Within r2SCAN-D4//ωB97X-D3(BJ), Br⁻ production by DEA to gas-phase SiBr2 with SiBr as the neutral fragment (remark: not checked against measurements) is found to have a thermochemical threshold at 0 K of 0.40 eV.

Within r2SCAN-D4//ωB97X-D3(BJ), the gas-phase dissociative electron attachment e⁻ + GeCl(NH2) → GeCl⁻ + NH2 (remark: not checked against measurements) is found to have a thermochemical threshold at 0 K of 2.25 eV.

Within PBE0-D3(BJ)//ωB97X-D3(BJ), the gas-phase dissociative electron attachment e⁻ + Si(NMe2)3(OEt) → Si(NMe2)3⁻ + OEt (remark: not checked against measurements; a structure keeps a stray imaginary mode) is found to have a thermochemical threshold at 0 K of 3.96 eV.

Within r2SCAN-D4//ωB97X-D3(BJ), the gas-phase ion-pair formation e⁻ + SnEtCl3 → SnCl3⁻ + C2H5⁺ + e⁻ (remark: not checked against measurements) is found to have a thermochemical threshold at 0 K of 6.77 eV.

the reaction TiF4(AsH3)(g) + e⁻ → TiF4(g) + AsH3⁺(g) + 2e⁻ was studied in PBE0-D3(BJ)//ωB97X-D3(BJ) (remark: not checked against measurements), where its thermochemical threshold at 0 K equals 9.83 eV.

the gas-phase dissociative ionization e⁻ + NHEt → C2H5 + NH⁺ + 2 e⁻ (parent molecule: ethylaminyl radical) was studied in CCSD(T)//ωB97X-D3(BJ) (remark: not checked against measurements; a ground state's spin is unsure; spin-contaminated), where its thermochemical threshold at 0 K equals 16.78 eV.

the gas-phase dissociative ionization e⁻ + (SiMe2OMe)2O → CH3Si(O)(CH3)OSi(CH3)2OCH3⁺ (rearranged) + CH3 + 2 e⁻ (parent molecule: 1,3-dimethoxytetramethyldisiloxane) was studied in PBE0-D3(BJ)//ωB97X-D3(BJ) (remark: not checked against measurements), where its thermochemical threshold at 0 K equals 8.70 eV.

Within r2SCAN-D4//ωB97X-D3(BJ), the fragmentation of an isolated InH3(CO) molecule into InH3⁻ and CO upon electron attachment (remark: not checked against measurements) is found to have a thermochemical threshold at 0 K of -0.39 eV.

Within B2GP-PLYP-D3(BJ)//ωB97X-D3(BJ), the gas-phase dissociative ionization e⁻ + SeHBr → SeH⁺ + Br + 2 e⁻ (remark: not checked against measurements) is found to have a thermochemical threshold at 0 K of 11.74 eV.

the gas-phase ion-pair formation e⁻ + Mo(EtCp)(CO)(NO) → Mo(EtCp)(CO)⁺ + NO⁻ + e⁻ was studied in r2SCAN-D4//ωB97X-D3(BJ) (remark: not checked against measurements), where its thermochemical threshold at 0 K equals 9.70 eV.

the gas-phase dissociative ionization e⁻ + CoCl2(tmeda) → CoCl2 + tmeda⁺ + 2 e⁻ (tmeda: tetramethylethylenediamine) was studied in PBE0-D3(BJ)//ωB97X-D3(BJ) (remark: not checked against measurements), where its thermochemical threshold at 0 K equals 9.04 eV.

Within PBE0-D3(BJ)//ωB97X-D3(BJ), the gas-phase dissociative electron attachment e⁻ + Si(NMe2) → Si⁻ + NMe2 (remark: not checked against measurements) is found to have a thermochemical threshold at 0 K of 2.42 eV.

the fragmentation of an isolated Ga(SiH3)2 molecule into Ga(SiH3)⁻ and SiH3 upon electron attachment was studied in r2SCAN-D4//ωB97X-D3(BJ) (remark: not checked against measurements), where its thermochemical threshold at 0 K equals 0.75 eV.

Within PBE0-D3(BJ)//ωB97X-D3(BJ), non-resonant production of the Se⁺/I⁻ ion pair by electron impact on gaseous SeI (remark: not checked against measurements) is found to have a thermochemical threshold at 0 K of 8.88 eV.

Within r2SCAN-D4//ωB97X-D3(BJ), the reaction S(OH)(g) + e⁻ → S(g) + OH⁺(g) + 2e⁻ (remark: not checked against measurements) is found to have a thermochemical threshold at 0 K of 16.30 eV.

the gas-phase dissociative ionization e⁻ + CuCp(SMe2) → CuCp⁺ + Me2S + 2 e⁻ was studied in PBE0-D3(BJ)//ωB97X-D3(BJ) (remark: not checked against measurements), where its thermochemical threshold at 0 K equals 9.12 eV.